First-principles data

compound	space group	case	measured	theory	remark	result
MnS	Cmc2_1	in the MnSe lattice	unstrained MnS (α, Fm-3m): ordered moment 5 μB (for Mn, 4.2 K)	r²SCAN	-	largest spin moment on one atom 4.371 μB
PbZnTe2	P-4m2	on the lattice of HgZnTe2	-	PBEsol	-	mean distance to the nearest neighbour 2.633 Å; mean distance from the Pb site to its 4 nearest neighbours 2.941 Å
MgHg2Se2Te	Immm	-	-	PBEsol	-	formation energy -0.37 eV/atom
ordered Hf0.5Zr0.5O2	R-3m	-	-	WC	-	calculated band gap 3.44 eV
SiGa	I-4m2	-	-	PBE	-	density of states within about 0.2 eV of the Fermi level 0.425 states/eV per atom; mean Fermi velocity 11.59 10⁵ m/s
NbAlLu4O10	Cc	(001) plane strained biaxially by +4.5%	-	r²SCAN+D3(BJ)	doubtful	hole mass (harmonic mean over directions) 8.971 m_e
CrFeCN	P3m1	-2.4% biaxial strain in the (0001) plane	-	MACE-MPA-0 (machine-learned potential)	doubtful	volume 8.9 Å³/atom
AlGaNSb	R3m	pressure: 4 GPa	-	PBE+D3(BJ)	-	change in volume -5.182 %